{"compound": "amorphous SiO2 with 1.4 free OH per nm²", "system": "etch step (*O)SiF3 + HF(g) → *OH + SiF4(g) (HF breaking the last Si-O back bond, with a neighbouring group of the surface as the proton's relay; once the site has reacted with 2 HF), at the Si that starts bonded to F at 1.56, F at 1.57, F at 1.58 and O at 1.59 Å, whose 1.59 Å bond breaks, 1.45 nm² cell", "method": "RPBE//r²SCAN+rVV10", "remark": "r2SCAN+rVV10 missed its lab check on barriers; a higher saddle may lie on the way; one patch of a glass that a learned potential made; one site of one small amorphous model; the saddle covers only a later part of the step; the saddle covers only part of the step; the surface is metastable, as it has a lower form", "activation energy of the reverse reaction starting from the adsorbed products [eV]": 1.75}
{"compound": "ferroelectric orthorhombic hafnium(IV) oxide", "system": "O_i center, charge 0, at a 3-fold site of O, C1 symmetry, atom: the defect's O, with 1 O and 4 Hf as neighbours", "method": "r²SCAN", "highest local vibrational mode (LVM) frequency with only this atom allowed to move [1/cm]": 763, "Einstein wavenumber along the intermediate principal axis (all other atoms fixed) [1/cm]": 509, "single-atom vibrational frequency in the softest direction with all other atoms frozen [1/cm]": 306}